Calculated properties

Compound, Symmetry, Case, Method, Electronic density of states near the Fermi level (within about 0.4 eV) [states/eV per atom], Spin polarisation in the vicinity of the Fermi level [%], net magnetic moment of the simulation cell (spin only) [μ_B], Maximum spin magnetic moment on a single atom [μ_B]
Al2MnV, P4/mmm, "neutral antisite Al on the vanadium sublattice (Al_V), 32-atom cell", DFT (PBEsol), 0.692, -6.97, 19.41, 2.385